Simulation summary

Task: estimate the PW6B95-D3(BJ)//ωB97X-D3(BJ) result for the reactant complex of the gas-phase reaction Al(CH3CH(CH3)O)(CH3)2 + cyclo[NHSiH2NHSiH2] → Al(NHSiH2NHSiH2CH3)(CH3CH(CH3)O)(CH3) (singlet; second reactant: a molecular model of a silazane ring of two Si; surface modeled: silicon nitride) (remark: not checked against measurements; a structure keeps a stray imaginary mode).
Answer: enthalpy change from the free reactants at 298 K -93.7 kJ mol⁻¹

Task: estimate the PBE0-D3(BJ) result for the gas-phase reaction CH3C(O)CHCO → CH3C(CH)O + CO (remark: not checked against measurements; a ground state's spin is unsure).
Answer: ΔH_298K of reaction 341.2 kJ mol⁻¹ and reaction entropy at 298 K and 1 bar 163 J/(mol K)

Task: estimate the scalar-relativistic r2SCAN result for the S–Ir pair (neutral atoms, isolated) (lowest state found, a positive value means Ir is the positive end of the dipole).
Answer: dipole moment μ at an interatomic distance of 0.7 Å 0.73 D, dipole moment μ at an interatomic distance of 0.8 Å 2.58 D, dipole moment μ at an interatomic distance of 0.9 Å -1.11 D, dipole moment μ at an interatomic distance of 1 Å -0.39 D, dipole moment μ at an interatomic distance of 1.1 Å 0.15 D and dipole moment μ at an interatomic distance of 1.2 Å -0.29 D

Q: What does r2SCAN+rVV10 give for the reaction Zn(CH3)2(g) → ZnCH3* + CH3* (dissociative adsorption) at the two atoms of one dimer (bare As and bare As) on clean GaAs(001)-c(4×4)β (the dimer is the middle one of its block, 1.28 nm² cell)?
A: The ZPE(adsorbed state before reaction) − ZPE(separated reactants) is 0.03 eV.

Task: estimate the LAK on r2SCAN geometries result for an O atom (bonded to 1 In, 1 Ga and 1 Zn; to 2 In, 1 Ga and 1 Zn without the defect; 2.28 Å from the defect) at an O vacancy (charge +2; the missing O was bonded to 1 In, 1 Ga and 2 Zn; nearest metals Zn at 1.7 Å, Zn at 2.1 Å, Ga at 2.3 Å, In at 2.7 Å and Zn at 3.1 Å) in amorphous oxide with a metal composition of In:Ga:Zn = 1:1:4 (remark: such values missed their lab check; a learned potential made the glass; the sign means little, as η is near 1).
Answer: NQCC C_Q for ¹⁷O -3.39 MHz

Task: estimate the r2SCAN+rVV10 result for Ru(0001) + 5.3 H/nm² (adsorbed on the bare surface) (in-plane supercell area: 0.76 nm2) (remark: from a provisional projection).
Answer: average back-bond ICOHP to Ru before surface modification (bonds that stay intact, surface Ru that receives 1 added H) -1.57 eV and final-state average ICOHP of the unbroken back bonds to Ru of surface Ru atoms having 1 added H neighbours -1.51 eV

Task: estimate the r2SCAN result for B on the Si site in β-trisilicon tetranitride (net magnetization 1 μB (q = 0), 0 μB (q = -1)) (remark: such values missed their lab check).
Answer: effective phonon energy ħΩ in charge state 0, along the 0/-1 configuration coordinate 48 meV, structural relaxation energy of the q = -1 state from the atomic positions of the q = 0 state 0.74 eV, Huang-Rhys parameter for charge state -1, from the relaxed geometry of charge state 0 9.2, effective phonon energy ħΩ in charge state -1, along the 0/-1 configuration coordinate 70 meV and emission linewidth at 0 K for electron capture by the 0 charge state 0.65 eV

Q: What does PBEsol give for Al₀.₇₅Sc₀.₂₅N (wurtzite), O content 6.25% of anion sites, compensating cation vacancies 2.08% of cation sites ((0001) layer biaxially strained by 0%, one Al₃₅Sc₁₂N₄₅O₃ quasirandom cell, no configurational averaging) (remark: not checked against measurements)?
A: The piezoelectrically stiffened longitudinal sound velocity along the c axis is 9.01 km s⁻¹.

Task: estimate the HSE06 (partly with r2SCAN force constants) + T-matrix result for the Zn interstitial in cubic diamond (carbon) (-1 charge state with 1 unpaired e⁻) (remark: not checked against measurements; leaves out scattering by the defect's spin or reorientation; from a small supercell, whose images affect the defect strongly).
Answer: frequency of resonant phonon scattering 7.1 THz

Task: estimate the RPBE//rev-vdW-DF2 result for the decomposition of surface-bound CH₃C(CH₂)CH₂ to surface-bound CH₃C(CH)CH₂ and hydrogen adatom on Mo(110).
Answer: intrinsic activation energy of the surface step, from the adsorbed reactant 0.54 eV

Task: estimate the PBEsol ΔSCF on r2SCAN geometries result for an O atom (bonded to 2 Hf at 1.95 to 1.96 Å with an angle of 141°; 4.5 Å into the amorphous HfO2 from the electrode's outer plane) in a stack of sandwich of non-crystalline HfO₂ between TiN(001) slabs (oxygen content raised by 5.2 atoms per nm²) (remark: atoms' shifts narrowly missed their lab check; one small model of the interface; the stack has a lower, rebuilt form; the oxide's binding energies are probably too high).
Answer: XPS binding energy of O 1s with respect to the Fermi level, calibrated to a single experimental line 529.58 eV

Q: What does PBE0-D3(BJ)/SMD//B3LYP-D4 give for the splitting of the Si–N linkage of Si(OSiH₃)₃-NHSiH₃ (a molecular model of silicon oxynitride) by the OH⁻ anion in aqueous media (3 extra explicit H2O, [etchant] = 1 M, associative pathway) (remark: this method missed its lab check)?
A: The ΔG of the reactant complex vs. separated reactants (25 °C) is 32.2 kJ mol⁻¹, the Gibbs free energy of the first transition state (Si-O bond formation) relative to the separated reactants at 25 °C is 48.9 kJ mol⁻¹, the free-energy difference at 25 °C (first intermediate, an adduct, minus separated reactants) is 5.0 kJ mol⁻¹, the ΔG(separated reactants → TS2) at 25 °C (H transfer) is 40.8 kJ mol⁻¹, the ΔG of the second intermediate vs. separated reactants (adduct, 25 °C) is 30.4 kJ mol⁻¹ and the G(product complex) − G(separated reactants) at 25 °C is -33.9 kJ mol⁻¹.

Task: estimate the PBEsol on r2SCAN geometries result for an extra Al atom in organosilicate glass (SiCOH) with CH₂ as a quarter of its bridges (EF = E_CBM − Eg/2) (remark: not checked against measurements; the glass is a bond-switching model).
Answer: lowest-energy charge state 1 e

Q: What does r2SCAN+rVV10 give for Ag_6 on clean ZrN(100) (most stable cluster geometry obtained, surface reaction not included) (remark: this method missed its lab check; a larger cell may hold a lower, longer shape)?
A: The −E_form per atom of the adsorbed cluster, relative to isolated adatoms (positive = stable) is 0.40 eV, the E/atom above the bulk metal is 0.65 eV, the average energy per atom needed to remove all atoms of the cluster from the surface to vacuum as free atoms is 2.52 eV, the splitting energy into 4-atom + 2-atom adsorbed clusters is 0.95 eV and the splitting energy into 3-atom + 3-atom adsorbed clusters is 1.19 eV.

Task: estimate the scalar-relativistic r2SCAN result for an isolated pair of neutral O and Ca atoms (lowest electronic state found, positive if the Ca end is positive).
Answer: dipole moment μ at an interatomic distance of 0.8 Å -0.11 D, dipole moment μ at an interatomic distance of 0.9 Å 0.49 D, dipole moment μ at an interatomic distance of 1 Å 0.91 D, dipole moment μ at an interatomic distance of 1.1 Å 1.28 D, dipole moment μ at an interatomic distance of 1.2 Å 1.99 D and dipole moment μ at an interatomic distance of 1.3 Å 3.25 D

Task: estimate the HSE06 on r2SCAN geometries result for a Ga atom (bonded to 5 O at 1.84 to 2.06 Å) in amorphous In-Ga-Zn oxide (In:Ga:Zn = 5:1:3) (defect-free, quenched sample 3) (remark: such values missed their lab check; a learned potential made the glass).
Answer: ⁷¹Ga quadrupolar coupling constant C_Q -15.0 MHz

Q: What does r2SCAN+rVV10 give for a surface O atom (bonded to Ga, and to Ta of the adsorbate; 1.0 Å below the adsorbate-free surface's top heavy atom) beside reacted TaCl5 (split into Cl4Ta (on In and O) and Cl (on Ga)) on OH-terminated amorphous InGaZnO₄ (6.9 OH nm⁻²) (adsorbed at an areal density of 0.86/nm²) (remark: one small patch, and a learned potential made the glass; the surface is metastable, as it has a lower form; other products may be lower)?
A: The bond distance R(O–Ga) is 1.90 Å and the distance from surface O to the bonded Ta atom of the adsorbate is 1.86 Å.

Q: What does PBEsol give for Ru_6 on one layer of hexagonal BN (h-BN) (most stable cluster geometry obtained, surface reaction not included) (remark: the same calculation in r2SCAN+rVV10 missed its lab check)?
A: The −E_form per atom of the adsorbed cluster, relative to isolated adatoms (positive = stable) is 3.04 eV, the dissociation energy for loss of one atom as an isolated adatom is 4.12 eV, the E/atom above the bulk metal is 3.11 eV, the average energy per atom needed to remove all atoms of the cluster from the surface to vacuum as free atoms is 4.66 eV, the splitting energy into 4-atom + 2-atom adsorbed clusters is 6.42 eV and the splitting energy into 3-atom + 3-atom adsorbed clusters is 7.15 eV.

Task: estimate the transition-state theory on RPBE//r2SCAN+rVV10 result for the reaction N-H* + N-AlMeCl* → (N)2AlCl* + CH4 (later ligand exchange; following N-H* + AlMe2Cl → N-AlMeCl* + CH4; the grafted Al is bonded to one N and one NH2 of the surface) on AlN(101̄0) surface with every top-layer Al capped by one NH₂ and every top-layer N capped by one H (0.93 nm² simulation cell) (remark: r2SCAN+rVV10 missed its lab check on barriers; may be largely strain).
Answer: lg(k/s⁻¹) at 100 °C -6.0, lg(k/s⁻¹) at 200 °C -2.0, lg(k/s⁻¹) at 300 °C 0.6 and lg(k/s⁻¹) at 400 °C 2.4

Task: estimate the r2SCAN with semicore states result for an In atom (bonded to 5 O at 2.04 to 2.25 Å) in amorphous oxide with a metal composition of In:Ga:Zn = 1:1:2 (defect-free quenched configuration #5) (remark: such values missed their lab check, which had only other elements; a learned potential made the glass).
Answer: quadrupole coupling constant C_Q of ¹¹⁵In -268 MHz

Q: What does r2SCAN ΔSCF on r2SCAN+rVV10 geometries give for a surface Ti atom (bonded to 5 N, and to O of the adsorbate; 0.1 Å below the adsorbate-free surface's top heavy atom; one of 2 alike) beside reacted hexafluoroacetylacetone (enol) (split into C5H2F5O2 (on Ti) and F (on Ti)) on bare TiN(100) (coverage 0.86 per nm²) (remark: its lab check passed, but had no case like this; its calibration, in a metal, may not carry over; other products may be lower)?
A: The Fermi-referenced Ti 2p3/2 XPS binding energy calibrated to a single measured peak is 454.91 eV.

Task: estimate the r2SCAN result for a Ga atom (neighbours O at 1.85, 1.91 and 1.92 Å; nearest metal Zn at 2.86 Å; 1.63 Å from the defect) with the most spin in its sphere at an O vacancy (charge +1; the missing O was bonded to 3 Ga; nearest metals Ga at 1.6 Å, Ga at 2.7 Å, Ga at 2.8 Å, Ga at 3.1 Å and Ga at 3.4 Å) in a-Ga-Zn-O (cation ratio Ga:Zn = 5:1) (remark: not checked against measurements; a learned potential made the glass; this method's Ga and In couplings were 30 to 70% too small in two measured radicals; the isotropic part lacks core polarization; this form is never the stable one in HSE06).
Answer: a_iso for ⁶⁹Ga 3964 MHz, smallest-magnitude principal value of the ⁶⁹Ga hyperfine tensor 3881 MHz, ⁶⁹Ga hyperfine principal value (intermediate in magnitude) 3881 MHz and ⁶⁹Ga hyperfine principal value (largest in magnitude) 4130 MHz

Task: estimate the HSE06 (relaxed in HSE06) result for H_i defect in amorphous In-Zn oxide, cation ratio In:Zn = 1:1 (site-averaged value) (remark: a learned potential made the glass; not checked against measurements; some of its traps are shallow in r2SCAN, and may ionise in a larger cell).
Answer: relative energy of OH beside two trapped electrons with respect to the hydride (q = -1) -0.49 eV

Task: estimate the PBE0-D3(BJ) result for the gas-phase reaction GeH3(OH) → GeH2(OH) + H.
Answer: enthalpy of bond dissociation at 298 K 333.0 kJ mol⁻¹ and reaction entropy at 298 K and 1 bar 119 J/(mol K)